Relaxed structures from a DFT study of these cases:
- an O vacancy with added H and OH near the interface of HfO2/SiO2 on Si(001)
- an O vacancy near the interface of HfO2/SiO2 on Si(001)

They can include metastable forms and reference structures, such as a clean host or a free molecule. Learned potentials proposed many of the starting structures, and made any amorphous part.

A periodic cell (H6Hf33O130Si122, charge +2), relaxed in HSE06:
291
Lattice="10.8885 0 0 0 10.8885 0 1.0762 -0.3654 37.9438" pbc="T T T"
O 2.844 2.736 0.181
O 8.304 8.129 0.236
Si 4.024 3.856 0.277
Si 9.454 9.273 0.252
Si 1.583 1.735 0.408
Si 1.994 7.056 0.356
Si 4.089 9.401 0.402
Si 7.19 6.979 0.483
Si 7.502 1.807 0.558
Si 9.166 3.584 0.603
Si 0.231 8.15 1.525
Si 2.814 0.06 1.602
Si 5.664 2.787 1.641
Si 8.475 0.027 1.696
Si 3.018 5.47 1.7
Si 5.616 8.202 1.721
Si 0.086 2.768 1.839
Si 8.292 5.391 1.788
Si 4.256 1.387 2.954
Si 1.546 4.168 3.042
Si 9.77 6.803 2.973
Si 1.513 9.537 2.976
Si 7.018 9.583 3.015
Si 6.908 4.112 3.142
Si 4.327 6.813 3.105
Si 9.767 1.302 3.175
Si 5.612 0.033 4.35
Si 2.909 2.748 4.343
Si 8.384 8.177 4.332
Si 8.331 2.714 4.412
Si 0.196 5.496 4.408
Si 2.894 8.196 4.356
Si 5.624 5.477 4.511
Si 0.239 10.842 4.467
Si 6.958 1.369 5.744
Si 9.714 4.101 5.738
Si 1.547 6.852 5.746
Si 4.265 9.553 5.725
Si 1.585 1.385 5.753
Si 4.225 4.089 5.769
Si 7.038 6.853 5.767
Si 9.711 9.506 5.761
Si 2.929 0.028 7.116
Si 8.338 0.007 7.071
Si 5.61 2.733 7.094
Si 11.081 2.74 7.093
Si 2.88 5.477 7.097
Si 8.372 5.464 7.115
Si 5.635 8.202 7.097
Si 11.068 8.163 7.121
Si 9.691 1.373 8.427
Si 6.971 4.097 8.435
Si 4.263 6.818 8.443
Si 1.542 9.541 8.446
Si 4.283 1.391 8.482
Si 1.534 4.123 8.459
Si 9.724 6.81 8.495
Si 7.002 9.559 8.457
Si 5.668 0.037 9.82
Si 11.035 -0.006 9.772
Si 8.325 2.737 9.786
Si 2.923 2.79 9.8
Si 5.609 5.441 9.798
Si 2.906 8.179 9.802
Si 8.344 8.187 9.818
Si 11.068 5.449 9.853
Si 1.524 1.389 11.033
Si 6.966 6.805 11.135
Si 4.292 9.562 11.127
Si 6.979 1.419 11.21
Si 4.279 4.125 11.228
Si 9.66 4.082 11.164
Si 1.547 6.833 11.185
Si 9.683 9.547 11.195
Si 2.922 0.093 12.362
Si 11.029 2.651 12.409
Si 8.277 5.45 12.519
Si 5.597 8.116 12.515
Si 11.088 8.217 12.537
Si 8.349 0.053 12.573
Si 5.629 2.755 12.62
Si 2.916 5.514 12.57
Si 1.501 4.03 13.69
Si 1.648 9.619 13.732
Si 9.749 6.752 13.831
Si 6.733 9.714 13.787
Si 4.211 1.349 13.876
Si 9.773 1.323 13.928
Si 7.013 4.097 14.007
Si 4.2 6.927 14.019
H 7.844 9.088 15.043
Si 2.58 2.523 15.071
Si 10.922 5.154 15.063
Si 0.543 0.168 15.177
Si 8.71 2.942 15.206
Si 5.747 5.68 15.245
Si 3.25 8.782 15.209
Si 5.01 10.452 15.197
Si 8.49 7.732 15.535
O 1.529 1.394 15.604
O 9.791 4.1 15.648
O 7.001 6.889 15.862
H 0.78 5.834 16.139
O 3.056 3.327 16.391
H 5.501 -0.042 16.544
O 8.178 2.153 16.519
O 11.2 10.203 16.557
O 5.193 5.457 16.746
O 2.508 8.659 16.677
H 6.773 6.998 16.802
O 8.971 7.967 17.039
Si 1.314 9.368 17.559
O 6.499 3.538 17.837
Si 7.873 2.685 18.031
Si 2.61 3.362 17.959
O 10.11 5.868 18.036
O 1.09 3.949 18.068
Si 5.352 4.624 18.151
O 11.295 8.222 18.241
Si 9.898 7.437 18.318
O 9.245 3.445 18.47
O 2.715 1.885 18.557
O 3.854 4.209 18.595
Si 10.537 4.433 18.7
O 1.994 10.285 18.678
O 7.43 1.491 18.984
O 6.007 5.561 19.279
Si 2.103 0.771 19.553
O 9.067 7.717 19.674
O 0.602 1.283 19.901
O 6.701 10.043 19.988
Si 7.558 0.518 20.274
O 10.751 4.674 20.252
O 9.167 0.276 20.393
Si 6.424 5.201 20.83
O 2.978 0.588 20.874
Si 10.414 1.035 21.066
O 7.856 4.522 21.065
Si 9.226 7.992 21.285
O 5.292 4.189 21.42
Hf 6.006 8.814 21.371
O 6.433 6.678 21.495
O 10.397 8.956 21.604
O 7.119 1.166 21.667
O 3.248 5.762 21.669
O 4.155 8.214 21.754
O 10.043 2.411 21.902
Hf 9.725 4.452 21.886
O 9.343 6.571 22.097
O 7.891 8.574 22.083
O 2.895 3.143 22.173
Si 3.904 4.384 22.203
O 1.572 7.715 22.153
O 11.054 0.279 22.342
Si 3.04 7.209 22.351
O 5.386 10.29 22.612
Hf 3.185 1.043 22.807
Hf 0.729 9.242 23.148
O 11.3 4.804 23.162
O 2.624 9.96 23.288
Hf 7.604 6.665 23.366
Hf 6.606 0.852 23.571
O 4.928 1.959 23.603
O 1.612 1.821 23.721
O 6.492 5.035 23.817
O 3.858 4.624 23.85
Hf 10.462 1.545 23.975
O 8.428 1.998 24.015
O 8.877 4.871 23.956
O 3.389 7.254 24.023
O 5.896 7.65 24.011
Hf 1.87 3.833 24.195
Hf 4.449 9.233 24.191
O 11.489 7.834 24.67
O 10.666 10.614 24.745
Hf 10.451 6.039 24.755
O 8.763 7.456 24.803
O 6.247 10.165 24.919
Hf 7.511 3.621 25.028
Hf 5.059 5.94 24.986
O 3.738 0.335 25.076
O 11.032 3.07 25.266
O 1.405 5.492 25.463
O 6.602 1.687 25.555
Hf 4.563 2.205 25.742
O 2.738 3.013 25.9
O 5.6 4.025 25.919
Hf 2.175 7.324 26.031
O 3.729 8.784 26.063
O 6.719 6.282 26.313
O 3.777 6.04 26.505
O 8.628 9.778 26.538
O 9.815 6.003 26.622
Hf 6.847 -0.24 26.792
Hf 8.323 7.594 26.807
Hf 10.544 10.439 26.808
O 1.476 0.784 26.864
O 8.002 3.767 26.916
O 1.298 9.129 26.886
Hf 3.03 10.482 26.947
O 9.945 1.468 27.049
Hf 0.95 2.719 27.181
O 4.71 0.9 27.362
O 6.533 8.819 27.576
Hf 6.527 4.933 27.898
O 9.991 7.939 28.038
O 1.962 6.907 28.074
O 7.28 1.147 28.205
O 10.402 3.922 28.213
O 2.262 3.787 28.328
Hf 8.889 2.508 28.395
O 4.929 3.678 28.446
Hf 3.395 5.47 28.499
O 8.038 6.188 28.545
Hf 9.97 5.862 28.767
O 5.234 6.398 28.847
O 2.78 9.73 28.893
O 10.636 10.336 28.877
Hf 0.847 8.517 28.991
Hf 5.612 1.895 29.214
O 0.933 1.874 29.36
O 7.31 3.48 29.415
Hf 5.784 8.335 29.405
O 5.421 10.485 29.649
O 3.747 1.518 29.908
O 11.085 6.939 30.122
Hf 2.365 2.973 30.214
O 9.281 1.884 30.28
O 2.916 5.108 30.38
O 7.392 8.212 30.39
Hf 3.633 10.377 30.537
Hf 10.903 0.491 30.595
O 9.551 4.662 30.762
O 4.429 8.49 30.907
O 0.905 9.366 30.893
O 5.864 2.505 31.25
Hf 7.938 3.251 31.409
O 1.953 0.859 31.609
O 1.072 3.699 31.666
Si 10.594 4.507 31.975
Si 7.725 8.412 31.955
O 3.515 3.391 32.071
O 7.081 4.929 32.097
Hf 11.17 7.869 32.147
O 9.182 7.849 32.214
O 9.889 0.104 32.285
O 2.412 7.221 32.265
O 7.476 9.957 32.329
Si 4.836 2.602 32.515
Hf 2.529 5.197 32.461
O 7.824 1.715 32.642
O 11.253 5.82 32.626
O 3.221 9.848 32.704
O 6.517 7.596 32.771
Si 8.419 0.254 32.93
O 4.258 1.123 32.884
Si 2.748 0.48 32.997
O 4.739 5.959 32.956
Hf 4.07 7.962 32.968
O 9.784 3.6 33.087
Si 6.386 5.947 33.102
O 5.432 3.31 33.856
O 11.197 8.716 33.942
O 1.925 0.786 34.316
O 2.441 5.216 34.424
O 7.191 5.843 34.519
O 8.269 0.072 34.554
Si 9.99 3.441 34.741
O 3.426 7.63 34.828
O 11.511 2.886 35.1
O 8.801 2.509 35.274
O 9.634 4.908 35.306
O 9.268 7.46 35.266
Si 1.955 1.953 35.445
O 3.488 2.526 35.353
Si 5.11 2.788 35.376
Si 2.45 6.468 35.436
Si 10.76 8.137 35.367
O 6.204 1.575 35.529
Si 8.488 6.059 35.476
Si 7.815 1.248 35.556
O 11.838 7 35.755
O 5.428 3.791 36.629
O 10.793 9.222 36.612
O 1.86 1.26 36.912
O 2.873 5.895 36.905
O 7.86 6 36.978
O 8.144 0.793 37.066
H 5.813 9.61 37.139
H 10.732 3.65 37.225
O 4.074 7.908 37.898

A periodic cell (H6Hf33O130Si122, charge +1, net moment 1 μB), relaxed in HSE06:
291
Lattice="10.8885 0 0 0 10.8885 0 1.0762 -0.3654 37.9438" pbc="T T T"
O 2.812 2.751 0.162
O 8.269 8.144 0.209
Si 9.425 9.283 0.246
Si 3.997 3.866 0.276
Si 1.558 1.746 0.409
Si 1.962 7.066 0.36
Si 4.049 9.413 0.391
Si 7.162 6.991 0.476
Si 7.473 1.818 0.561
Si 9.132 3.597 0.597
Si 0.196 8.161 1.522
Si 2.782 0.072 1.599
Si 5.631 2.797 1.639
Si 8.445 0.038 1.691
Si 2.989 5.483 1.697
Si 5.579 8.215 1.703
Si 0.054 2.782 1.829
Si 8.26 5.406 1.78
Si 4.22 1.401 2.95
Si 1.508 4.185 3.033
Si 9.731 6.819 2.969
Si 1.475 9.554 2.971
Si 6.975 9.598 2.999
Si 6.873 4.13 3.135
Si 4.293 6.832 3.098
Si 9.733 1.319 3.167
Si 5.574 0.047 4.34
Si 2.869 2.764 4.333
Si 2.857 8.214 4.348
Si 8.337 8.195 4.317
Si 8.295 2.731 4.404
Si 0.158 5.512 4.4
Si 0.201 -0.029 4.461
Si 5.588 5.496 4.503
Si 1.545 1.406 5.745
Si 6.917 1.388 5.732
Si 9.675 4.121 5.731
Si 1.504 6.873 5.735
Si 9.656 9.528 5.741
Si 4.224 9.573 5.717
Si 4.183 4.109 5.754
Si 6.997 6.876 5.76
Si 2.887 0.049 7.105
Si 8.294 0.031 7.065
Si 5.566 2.752 7.077
Si 11.04 2.762 7.087
Si 2.839 5.496 7.082
Si 8.33 5.486 7.104
Si 5.594 8.226 7.091
Si 11.007 8.183 7.093
Si 9.642 1.405 8.422
Si 6.925 4.119 8.413
Si 4.214 6.841 8.427
Si 1.469 9.567 8.406
Si 4.241 1.415 8.47
Si 1.494 4.149 8.45
Si 9.678 6.834 8.486
Si 6.956 9.588 8.454
Si 2.821 8.204 9.746
Si 10.985 0.019 9.756
Si 5.619 0.07 9.815
Si 2.883 2.815 9.791
Si 8.274 2.773 9.778
Si 5.567 5.461 9.775
Si 11.027 5.474 9.845
Si 8.299 8.211 9.811
Si 1.475 1.418 11.019
Si 4.196 9.572 11.05
Si 6.907 6.826 11.114
Si 6.946 1.451 11.208
Si 4.243 4.149 11.217
Si 9.613 4.12 11.158
Si 1.503 6.862 11.176
Si 9.639 9.58 11.185
Si 2.881 0.117 12.33
Si 10.978 2.675 12.401
Si 5.485 8.158 12.408
Si 8.258 5.517 12.517
Si 11.037 8.24 12.529
Si 8.27 0.047 12.561
Si 5.6 2.8 12.624
Si 2.878 5.535 12.559
Si 1.449 4.066 13.683
Si 1.607 9.649 13.708
Si 6.71 9.601 13.71
Si 4.184 1.358 13.849
Si 9.717 1.326 13.904
Si 9.66 6.86 13.87
Si 6.998 4.17 14.004
Si 4.172 6.96 13.983
Si 2.551 2.535 15.037
Si 10.862 5.221 15.037
Si 5.029 10.439 15.108
Si 0.505 0.194 15.165
Si 8.691 2.976 15.181
Si 5.798 5.823 15.233
Si 3.232 8.819 15.162
H 8.322 9.438 15.538
O 1.485 1.428 15.596
O 9.767 4.134 15.638
Si 8.509 7.972 15.601
O 6.946 7.126 15.826
H 0.743 5.862 16.124
O 3.098 3.299 16.361
H 5.488 -0.078 16.477
O 8.204 2.171 16.51
O 2.498 8.684 16.645
O 11.188 10.225 16.557
O 5.29 5.517 16.747
H 6.766 7.158 16.78
O 8.956 7.752 17.142
Si 1.309 9.375 17.535
Si 2.699 3.325 17.934
O 6.59 3.577 17.873
Si 7.938 2.682 18.028
O 1.178 3.881 18.099
Si 5.426 4.656 18.127
O 10.268 5.811 18.141
O 11.306 8.231 18.246
Si 9.954 7.366 18.358
O 9.33 3.392 18.493
O 2.818 1.855 18.559
O 3.936 4.193 18.553
Si 10.638 4.356 18.74
O 1.995 10.279 18.673
O 7.485 1.486 18.985
O 6.027 5.578 19.304
Si 2.155 0.759 19.537
O 9.142 7.641 19.738
O 0.669 1.311 19.915
O 6.774 10.026 19.993
Si 7.622 0.511 20.267
O 10.833 4.554 20.308
O 9.232 0.268 20.399
Si 6.45 5.183 20.835
O 3.022 0.558 20.869
Si 10.48 1.026 21.068
O 7.889 4.517 21.081
Si 9.27 7.949 21.327
O 5.325 4.164 21.433
Hf 6.061 8.787 21.352
O 6.453 6.649 21.529
O 7.175 1.149 21.667
O 3.287 5.745 21.68
O 10.403 8.949 21.67
O 4.209 8.201 21.83
O 10.073 2.375 21.939
Hf 9.755 4.419 21.897
O 7.916 8.528 22.105
O 2.917 3.125 22.171
Si 3.933 4.359 22.206
O 9.397 6.54 22.162
O 1.613 7.706 22.154
O 11.141 0.269 22.337
Si 3.074 7.186 22.37
O 5.459 10.249 22.605
Hf 3.201 1.028 22.792
O 11.324 4.781 23.185
Hf 0.771 9.229 23.163
O 2.67 9.945 23.293
Hf 7.622 6.624 23.386
Hf 6.64 0.829 23.561
O 4.952 1.922 23.59
O 1.649 1.809 23.741
O 6.512 4.993 23.839
O 3.885 4.589 23.858
Hf 10.496 1.525 23.973
O 8.458 1.968 24.035
O 8.898 4.838 23.989
O 3.407 7.214 24.044
O 5.923 7.605 24.058
Hf 1.896 3.817 24.208
Hf 4.49 9.196 24.173
O 11.518 7.813 24.677
O 10.693 10.591 24.744
Hf 10.471 6.023 24.758
O 8.78 7.433 24.82
O 6.272 10.143 24.919
Hf 7.537 3.59 25.046
Hf 5.079 5.904 25.005
O 3.763 0.317 25.086
O 11.054 3.042 25.277
O 1.422 5.471 25.48
O 6.619 1.661 25.556
Hf 4.58 2.176 25.732
O 2.761 2.995 25.917
O 5.621 3.995 25.944
Hf 2.2 7.304 26.036
O 3.75 8.764 26.055
O 6.739 6.255 26.334
O 3.797 6.015 26.521
O 8.648 9.757 26.543
O 9.835 5.984 26.631
Hf 6.87 -0.256 26.788
Hf 8.34 7.572 26.816
Hf 10.565 10.418 26.81
O 1.494 0.761 26.868
O 8.021 3.745 26.935
O 1.319 9.109 26.89
Hf 3.053 10.462 26.939
O 9.961 1.444 27.058
Hf 0.97 2.697 27.187
O 4.726 0.89 27.369
O 6.542 8.81 27.581
Hf 6.545 4.912 27.915
O 10.01 7.923 28.042
O 1.985 6.892 28.084
O 7.294 1.127 28.21
O 10.42 3.9 28.22
O 2.273 3.772 28.337
Hf 8.907 2.485 28.402
O 4.94 3.675 28.477
Hf 3.416 5.451 28.511
O 8.059 6.167 28.558
Hf 9.991 5.841 28.769
O 5.251 6.387 28.86
O 2.801 9.712 28.893
O 10.654 10.318 28.88
Hf 0.866 8.499 28.993
Hf 5.622 1.876 29.219
O 0.944 1.853 29.365
O 7.324 3.455 29.423
Hf 5.788 8.328 29.406
O 5.431 10.48 29.664
O 3.754 1.505 29.912
O 11.102 6.922 30.125
Hf 2.371 2.959 30.221
O 9.296 1.866 30.29
O 2.919 5.095 30.389
O 7.399 8.206 30.385
Hf 3.638 10.367 30.542
Hf 10.913 0.473 30.599
O 9.559 4.648 30.759
O 4.434 8.48 30.911
O 0.92 9.35 30.896
O 5.869 2.49 31.256
Hf 7.946 3.235 31.415
O 1.96 0.844 31.611
O 1.074 3.682 31.672
Si 10.597 4.493 31.976
Si 7.73 8.395 31.952
O 3.517 3.376 32.075
O 7.08 4.915 32.089
Hf 11.176 7.855 32.148
O 9.187 7.827 32.205
O 9.894 0.084 32.289
O 2.414 7.208 32.267
O 7.483 9.937 32.335
Si 4.839 2.589 32.519
Hf 2.532 5.183 32.468
O 7.828 1.695 32.639
O 11.257 5.805 32.628
O 3.225 9.835 32.71
O 6.519 7.579 32.762
Si 8.425 0.237 32.935
O 4.262 1.11 32.888
Si 2.752 0.468 33.002
O 4.738 5.945 32.953
Hf 4.071 7.949 32.971
O 9.775 3.591 33.081
Si 6.386 5.931 33.096
O 5.431 3.306 33.856
O 11.189 8.714 33.935
O 1.919 0.777 34.313
O 2.44 5.209 34.428
O 7.187 5.83 34.511
O 8.265 0.064 34.558
Si 9.98 3.434 34.739
O 3.423 7.62 34.825
O 11.502 2.879 35.086
O 9.259 7.454 35.249
O 3.478 2.52 35.339
O 8.787 2.505 35.262
O 9.627 4.904 35.297
Si 1.945 1.947 35.442
Si 5.1 2.785 35.377
Si 2.441 6.463 35.439
Si 10.748 8.137 35.362
O 6.191 1.568 35.521
Si 8.48 6.055 35.473
Si 7.803 1.244 35.556
O 11.828 6.997 35.738
O 5.413 3.791 36.623
O 10.778 9.222 36.602
O 1.842 1.259 36.904
O 2.852 5.895 36.908
O 7.844 6.002 36.967
O 8.127 0.797 37.065
H 5.765 9.622 37.123
H 10.691 3.653 37.212
O 4.029 7.924 37.882

A periodic cell (H6Hf33O130Si122), relaxed in HSE06:
291
Lattice="10.8885 0 0 0 10.8885 0 1.0762 -0.3654 37.9438" pbc="T T T"
O 2.856 2.723 0.156
O 8.319 8.113 0.211
Si 4.033 3.846 0.29
Si 9.464 9.264 0.264
Si 1.596 1.726 0.422
Si 2.006 7.052 0.371
Si 4.102 9.39 0.423
Si 7.201 6.973 0.497
Si 7.509 1.797 0.576
Si 9.174 3.572 0.618
Si 0.243 8.144 1.54
Si 2.826 0.05 1.619
Si 8.483 0.015 1.71
Si 5.672 2.778 1.657
Si 3.026 5.461 1.711
Si 5.631 8.194 1.741
Si 8.304 5.384 1.798
Si 0.1 2.759 1.852
Si 4.269 1.377 2.975
Si 9.784 6.794 2.99
Si 1.525 9.528 2.996
Si 7.032 9.572 3.039
Si 1.558 4.159 3.061
Si 4.339 6.8 3.121
Si 9.781 1.29 3.188
Si 6.921 4.103 3.156
Si 5.627 0.025 4.374
Si 2.924 2.74 4.365
Si 8.345 2.704 4.428
Si 0.21 5.488 4.429
Si 2.909 8.186 4.376
Si 8.402 8.166 4.355
Si 5.639 5.465 4.528
Si 0.251 10.833 4.487
Si 4.281 9.542 5.749
Si 1.602 1.373 5.772
Si 6.976 1.362 5.769
Si 4.243 4.079 5.792
Si 9.729 4.09 5.76
Si 1.562 6.844 5.769
Si 7.056 6.838 5.787
Si 9.726 9.497 5.786
Si 2.946 0.019 7.14
Si 8.354 -0.002 7.101
Si 0.209 2.726 7.113
Si 5.629 2.726 7.123
Si 2.9 5.47 7.12
Si 8.388 5.451 7.143
Si 5.661 8.191 7.117
Si 11.087 8.158 7.148
Si 4.305 1.377 8.51
Si 9.712 1.363 8.457
Si 1.551 4.111 8.475
Si 6.993 4.083 8.472
Si 4.292 6.81 8.463
Si 9.736 6.807 8.52
Si 1.562 9.533 8.475
Si 7.018 9.547 8.49
Si 11.048 -0.021 9.808
Si 8.343 2.716 9.825
Si 2.942 2.78 9.82
Si 5.637 5.442 9.83
Si 2.952 8.186 9.818
Si 5.682 0.023 9.856
Si 11.088 5.44 9.865
Si 8.362 8.179 9.859
Si 1.548 1.378 11.059
Si 4.308 4.105 11.246
Si 9.672 4.088 11.182
Si 1.591 6.826 11.168
Si 6.972 6.813 11.187
Si 4.332 9.535 11.183
Si 9.702 9.539 11.247
Si 7.026 1.366 11.254
Si 2.941 0.078 12.396
Si 11.044 2.653 12.418
Si 11.119 8.161 12.532
Si 5.668 2.728 12.624
Si 2.951 5.519 12.567
Si 8.315 5.469 12.55
Si 5.658 8.164 12.597
Si 8.313 -0.033 12.664
Si 1.515 4.056 13.677
Si 1.64 9.598 13.746
Si 4.272 1.315 13.9
Si 9.775 1.317 13.915
Si 9.723 6.821 13.873
Si 7 4.12 13.999
Si 4.23 6.913 14.023
Si 6.972 9.463 14.089
Si 2.621 2.537 15.026
Si 10.914 5.193 15.034
Si 0.545 0.186 15.176
Si 8.717 2.97 15.159
Si 3.276 8.779 15.199
H 9.682 9.488 15.157
Si 5.093 10.397 15.195
Si 5.799 5.729 15.291
Si 8.711 8.359 15.331
O 1.557 1.418 15.532
O 9.822 4.095 15.636
O 7.011 6.773 15.782
H 0.806 5.814 16.126
O 3.039 3.33 16.384
O 8.167 2.2 16.493
H 5.383 -0.073 16.597
O 5.104 5.373 16.725
H 7.048 6.909 16.733
O 2.527 8.668 16.686
O 11.305 10.356 16.651
O 8.858 8.054 16.982
Si 1.341 9.379 17.559
Si 2.571 3.358 17.93
O 6.459 3.516 17.9
Si 7.862 2.71 17.994
O 10.056 5.926 17.998
O 1.059 3.968 18.068
Si 5.293 4.605 18.127
Si 9.811 7.516 18.188
O 11.245 8.257 18.184
O 2.652 1.867 18.525
O 9.211 3.493 18.474
O 3.81 4.169 18.63
Si 10.5 4.497 18.637
O 2.028 10.211 18.766
O 7.483 1.491 18.957
O 5.937 5.549 19.279
Si 2.088 0.751 19.53
O 9.044 7.759 19.626
O 0.579 1.247 19.893
O 6.673 10.079 19.979
O 10.713 4.723 20.211
Si 7.543 0.548 20.253
O 9.135 0.258 20.453
Si 6.379 5.194 20.804
O 2.963 0.637 20.875
Si 10.401 1.031 21.058
O 7.819 4.543 21.088
Si 9.209 7.995 21.224
Hf 6 8.812 21.31
O 5.272 4.176 21.442
O 6.374 6.671 21.489
O 7.078 1.215 21.639
O 10.362 8.956 21.624
O 3.252 5.783 21.675
Hf 9.714 4.469 21.826
O 10.041 2.419 21.894
O 4.153 8.251 21.88
O 7.859 8.561 22.038
O 9.322 6.58 22.066
O 2.848 3.175 22.191
Si 3.885 4.394 22.206
O 1.56 7.723 22.16
O 11.051 0.29 22.344
Si 3.021 7.212 22.377
O 5.417 10.279 22.585
Hf 3.144 1.061 22.791
Hf 0.704 9.253 23.139
O 11.275 4.816 23.152
Hf 7.582 6.648 23.321
O 2.601 9.98 23.287
Hf 6.583 0.867 23.531
O 4.898 1.961 23.583
O 1.586 1.838 23.73
O 6.471 5.029 23.829
O 3.841 4.629 23.858
O 8.855 4.881 23.946
Hf 10.44 1.561 23.954
O 8.408 2.005 24.004
O 3.354 7.237 24.049
O 5.884 7.628 24.037
Hf 4.446 9.216 24.134
Hf 1.845 3.849 24.183
Hf 10.425 6.049 24.731
O 11.462 7.846 24.668
O 10.641 10.631 24.741
O 8.726 7.452 24.782
O 6.225 10.174 24.899
Hf 7.501 3.627 25.02
Hf 5.046 5.942 24.995
O 3.718 0.352 25.072
O 11.005 3.082 25.265
O 6.58 1.696 25.534
O 1.377 5.503 25.457
Hf 4.542 2.209 25.718
O 2.717 3.024 25.897
O 5.588 4.028 25.936
Hf 2.158 7.334 26.015
O 3.712 8.793 26.032
O 6.698 6.288 26.334
O 3.756 6.044 26.512
O 8.613 9.781 26.524
O 9.788 6.012 26.607
Hf 6.831 -0.228 26.76
Hf 8.305 7.595 26.784
Hf 10.531 10.444 26.795
O 1.461 0.789 26.862
O 7.987 3.771 26.915
O 1.285 9.137 26.878
Hf 3.023 10.487 26.918
O 9.932 1.471 27.05
Hf 0.939 2.726 27.166
O 4.696 0.913 27.354
O 6.508 8.841 27.567
Hf 6.512 4.934 27.901
O 9.979 7.947 28.022
O 1.945 6.916 28.07
O 7.264 1.155 28.189
O 10.388 3.929 28.206
O 2.243 3.799 28.324
Hf 8.875 2.514 28.386
O 4.911 3.694 28.47
Hf 3.381 5.482 28.496
O 8.028 6.19 28.548
Hf 9.959 5.873 28.75
O 5.219 6.412 28.85
O 2.777 9.732 28.879
O 10.625 10.341 28.873
Hf 0.835 8.524 28.98
Hf 5.598 1.894 29.209
O 0.923 1.882 29.363
O 7.299 3.481 29.415
Hf 5.77 8.35 29.396
O 5.407 10.503 29.657
O 3.731 1.524 29.902
O 11.068 6.949 30.113
Hf 2.357 2.985 30.208
O 9.27 1.884 30.272
O 2.898 5.118 30.379
O 7.378 8.228 30.381
Hf 3.611 10.383 30.53
Hf 10.894 0.498 30.587
O 9.545 4.659 30.764
O 4.418 8.5 30.902
O 0.907 9.37 30.886
O 5.856 2.504 31.25
Hf 7.93 3.253 31.405
O 1.944 0.859 31.608
O 1.067 3.699 31.669
Si 7.718 8.419 31.946
Si 10.588 4.507 31.977
O 3.514 3.4 32.065
O 7.076 4.932 32.096
Hf 11.166 7.875 32.144
O 9.178 7.856 32.197
O 9.883 0.107 32.28
O 2.406 7.225 32.261
O 7.472 9.962 32.328
Si 4.83 2.606 32.517
Hf 2.523 5.2 32.463
O 7.822 1.718 32.635
O 11.248 5.824 32.618
O 3.212 9.851 32.703
O 6.516 7.6 32.764
Si 8.417 0.259 32.931
O 4.248 1.127 32.879
Si 2.74 0.483 32.998
O 4.738 5.966 32.953
Hf 4.063 7.966 32.966
O 9.784 3.602 33.091
Si 6.386 5.951 33.104
O 5.429 3.31 33.857
O 11.185 8.719 33.937
O 1.92 0.788 34.316
O 2.445 5.222 34.422
O 7.191 5.849 34.517
O 8.269 0.077 34.553
Si 9.992 3.442 34.75
O 3.422 7.635 34.82
O 11.514 2.886 35.098
O 3.487 2.526 35.342
O 8.799 2.509 35.267
O 9.631 4.911 35.304
O 9.264 7.461 35.254
Si 5.111 2.788 35.384
Si 2.451 6.471 35.442
Si 10.755 8.14 35.37
O 6.205 1.571 35.52
Si 1.956 1.95 35.457
Si 8.485 6.062 35.487
Si 7.817 1.248 35.567
O 11.834 6.995 35.732
O 5.433 3.788 36.631
O 10.8 9.217 36.614
O 1.869 1.253 36.914
O 2.873 5.904 36.905
O 7.859 6.002 36.982
O 8.151 0.795 37.069
H 10.725 3.624 37.228
H 5.824 9.599 37.157
O 4.093 7.896 37.895
